4H-SiC, vanadium atom occupying a Si lattice site neighboring a C-on-Si antisite defect, 4H polytype, charge 0, C1 symmetry, local vibrational mode: the 3rd highest of 6, mostly of atoms other than the defect's C, in a phonon gap by DFT (r2SCAN) (remark: its lab check passed, but had no case like this) => mode frequency (harmonic) 697 cm-1, vibrational frequency in the harmonic approximation with the defect's C labelled as ¹³C rather than ¹²C 695 cm-1
surface Al(C2H5)3 splitting into Al(C2H5)2 and C2H5, all adsorbed, on Al/Sc-terminated Al3Sc(111) precovered with 5.2 C2H5 per nm², supercell area of 1.16 nm² by RPBE//rev-vdW-DF2 (remark: the layer rearranges into a higher form than its reference, and a lower one may exist; the reactant is unbound in this method, so this means little) => activation energy (Ea) relative to the adsorbed reactant state 3.58 eV
beta-Ga2O3 (C2/m), P on O's site, on the O site with 3 Ga neighbours at a mean 1.91 Å, net spin 0 μB at charge +1 and 1 μB at charge 0, in a metastable form at charge +1 by HISS (remark: a lower electronic state was found; one charge is never the lowest (negative U); the host also self-traps holes; such values missed their lab check) => vertical luminescence energy for valence-band hole capture, initial defect charge 0 1.21 eV
Mo48N12O40 (amorphous), melt-quench model by DFT-PBEsol (remark: a learned potential made the glass) => mass density 7.49 g/cm³
Hf0.25Zr0.75O2:Mg (Pca2₁, 6.25% cation-site substitution, 3.12% of O sites vacant for charge balance), zero stress, one Zr23Hf7Mg2O62 SQS supercell, best unconstrained minimum-energy path found for switching 32 f.u. by DFT (r2SCAN) (remark: not checked against measurements) => ΔEsw (switching barrier) 20.3 meV per formula unit
zircon-type ZrSiO4, O-site vacancy neighboring an O-site vacancy (VO–VO), charge -1, spin 1/2, about C2 symmetry, nucleus: O with 1 Si at 1.63 Å and 2 Zr at 2.14 to 2.27 Å, 4.03 Å from the atom with the most spin, mean of 2 alike by hybrid DFT (HSE06) (remark: this charge is never the stable one; the sign means little, as η is near 1) => ¹⁷O NQCC -2.70 MHz, asymmetry parameter η 0.95
reaction Rh(EtCp)(chd)* → Rh(chd)* + (EtCp)* on Rh(211) precovered with 7.3 CO per nm², 1.78 nm² cell, chd: 1,3-cyclohexadiene by RPBE//rev-vdW-DF2 (remark: the barrier may be far too high, as the path may not begin at the reactant's lowest pose; a lower path may have been missed; the reactant is unbound in this method, so this means little) => activation energy (Ea) relative to the adsorbed reactant state 2.52 eV
CH3CH2CH3* dissociating to CH3CH2CH2* + H* on Al/Cu-terminated η2-CuAl(001) (b < c < a) by r2SCAN+rVV10//rev-vdW-DF2 (remark: not checked against measurements) => reaction energy at infinite separation of the adsorbed species 0.03 eV
Ir (Fm-3m), H_i-N_i defect pair, 108-site cell, d(H–N) = 3.27 Å, 1 host neighbor in common, CN(H–Ir) = 6, CN(N–Ir) = 4 by DFT (r2SCAN) => relaxation volume change ΔV_rel on pairing 0.2 Å^3, largest displacement among the host lattice atoms 0.24 angstrom, Bader charge on H -0.01 e, nearest H–Ir separation 1.84 angstrom, Bader charge on N -0.85 e, nearest N–Ir separation 1.91 angstrom
acetic acid adsorbed on chlorinated α-Al2O3(0001), with 5.1 terminal Cl and 5.1 bridging OH per nm², coverage 0.73 per nm², intact by HSE06-D3//r2SCAN+rVV10 (remark: not checked against measurements) => ΔE_ads (negative means binding) -1.09 eV
In-centred dangling bond with As₂O₂ back-bonding near the In-terminated InAs(001)/Al2O3 interface, 1.0 Å into the InAs from interface 1, the upper cation-terminated (001) face of InAs against Al2O3, total charge 0, reaction: In• + HF → In-F + H by LC-ωPBE (remark: one path at one site in one model; the released atom ends up bonded, not free; an end point may not be fully relaxed; may include a change elsewhere in the stack; the path dips below its start; the reactants have a lower arrangement; a carrier stays in the bands, so the reacting atoms have another charge; not checked against measurements) => forward barrier height 0.47 eV, reaction energy, ΔE -0.01 eV
amorphous ternary oxide containing indium and zinc in a mole ratio of 2 to 1, In atom (bonded to 6 O at 2.17 to 2.33 Å), pristine structure from quench run 4 by HSE06 on r2SCAN geometries (remark: such values missed their lab check, which had only other elements; a learned potential made the glass) => indium-115 quadrupolar coupling C_Q -158 MHz
Ni–ligand bond scission in Ni(CH3CH(CH3)NC(CH3)NC(CH3)CH3)* forming Ni* and CH3CH(CH3)NC(CH3)NC(CH3)CH3* on NiAl(100) with Al termination by rev-vdW-DF2 (remark: this method puts whole depositions too far uphill) => reaction energy at infinite separation of the adsorbed species -0.26 eV
amorphous GeS2, reaction Ge-S + H2S → Ge-SH + H-S of one molecule with one Ge-S bond, at one 2.42 Å bond picked for a low product, with the attacked Ge bonded to 2 S, and the leaving S to 2 Ge at an angle of 89° to the bond, in the product by r2SCAN+rVV10 (remark: a learned potential made the glass; other bonds change too; the search may have missed a lower form) => Bader charge on the attacked Ge atom 0.71 e, QTAIM charge of the leaving S atom -0.37 e, Bader charge of the sulfur from the molecule -0.41 e, q_Bader(transferred H) 0.04 e
amorphous ternary oxide containing indium and zinc in a mole ratio of 5 to 1, Zn atom (bonded to 5 O at 2.01 to 2.19 Å), pristine structure from quench run 5 by HSE06 on r2SCAN geometries (remark: such values missed their lab check; a learned potential made the glass) => QCC C_Q for Zn-67 -9.1 MHz
CoCp(CO)2 adsorbed on bare hexagonal La2O3(0001), 0.83 intact molecules per nm² by r2SCAN+rVV10 => total Bader charge summed over the adsorbate atoms, net of nuclear charge -0.21 e, vacuum level shift ΔE_vac due to adsorption 0.41 eV
α-AlF3(01-12) at its sixfold site, ligand transfer F* + NbCl5 → Cl* + NbFCl4, which hands Cl to a top Al atom (originally bonded to 6 F), 1.92 nm² cell by rev-vdW-DF2//r2SCAN+rVV10 (remark: not checked against measurements) => energy of the most stable bound configuration located relative to reactants at infinite separation -1.66 eV, ΔE from the most strongly bound state found to the isolated products 1.79 eV
AlN, Mg atom occupying an Al lattice site neighboring a Ge atom occupying an Al lattice site (MgAl–GeAl), charge -1, spin 1/2, about C1 symmetry, nucleus: N with 3 Al at 1.87 to 1.89 Å and 1 Ge at 1.99 Å, 1.99 Å from the atom with the most spin by hybrid DFT (HSE06) (remark: this charge is never the stable one) => a_iso(¹⁴N) 77.4 MHz, dipolar hyperfine coupling T of ¹⁴N (A∥ = A_iso + 2T) 6.36 MHz, ¹⁴N nuclear quadrupole coupling constant 1.43 MHz, asymmetry parameter η 0.24, ∫(ρ↑ − ρ↓) dV over the atom's Voronoi cell 0.146 electrons, site-projected net spin of s character (PAW sphere) 0.025 electrons
Al(EtCp) adsorbed on Al-terminated Ni2Al3(10-11) by detailed balance with unit sticking on RPBE//rev-vdW-DF2 (remark: the same calculation in rev-vdW-DF2 missed its lab check on binding energies) => log10(k_des/s⁻¹) at 200 °C 4.7, log10(k_des/s⁻¹) at 300 °C 6.9, log10(k_des/s⁻¹) at 400 °C 8.3
reaction Al(CH3)3* → Al(CH3)2* + CH3* on Al-terminated RuAl(100) precovered with 2.5 (EtCp) per nm², supercell area of 1.61 nm² by harmonic transition-state theory on rev-vdW-DF2 (remark: this method missed its lab check on clean surfaces' barriers; the layer rearranges into a higher form than its reference, and a lower one may exist; an adsorbed state may be short-lived; the barrier may be far too high, as the path may not begin at the reactant's lowest pose; the saddle has no imaginary mode on a rigid slab; the search may have missed a lower arrangement of the layer) => 300 °C reverse rate constant per site at unit coverages, log10(k/s⁻¹) 9.3
amorphous In2O3 (a-In2O3), In atom (neighbours O at 2.14, 2.14, 2.16, 2.18 and 2.34 Å; H at 2.04 Å; nearest metal In at 3.14 Å; 2.04 Å from the defect) at an O vacancy holding one H (charge +1; as H on metal; the missing O was bonded to 4 In; nearest metals In at 2.2 Å, In at 2.3 Å, In at 2.3 Å, In at 2.6 Å and In at 3.9 Å) by HSE06 on r2SCAN geometries (remark: such values missed their lab check, which had only other elements; a learned potential made the glass) => indium-115 quadrupolar coupling C_Q 116 MHz, electric field gradient asymmetry parameter 0.72
amorphous SiO2 surface model (OH coverage = 4.1 nm⁻²), band of the Si-O stretch of OH bonded to Si (the lower in wavenumber of 2 such; one mode per cell) at the reacting site after the step O-H* + SiMe2(NMe2)2 → O-SiMe(NMe2)2* + CH4, 1.5 nm² surface cell by r2SCAN+rVV10 (remark: such values missed their lab check in r2SCAN+rVV10; one small patch, and a learned potential made the glass; the product may have lower forms) => harmonic normal-mode frequency 931 cm-1, harmonic wavenumber with deuterium substituted for hydrogen 935 cm-1
CF3CCHC(CF3)O on the (101) face of Al/Cu-terminated θ-CuAl2 by rev-vdW-DF2 => q_Bader(ads) -2.17 e, ΔWF on adsorption, 1.88 nm² per adsorbate 0.42 eV, highest-frequency harmonic mode of the adsorbate 3056 cm-1
monoclinic ZrO2 (P21/c), Cl on O's site next to Sr on Zr's site, in its lowest form at each charge by DD-r2SCAN (remark: the supercell may bias an open shell's anisotropy; unreliable, as a carrier is only weakly bound; not checked against measurements) => sensitivity of the defect formation energy to biaxial tensile strain in the (001) plane, charge state -2, electron chemical potential at the VBM -535 meV/%, rate of change of formation energy with axial tensile strain, stress applied along [100] only, charge -2, electron chemical potential at the valence band maximum -163 meV/%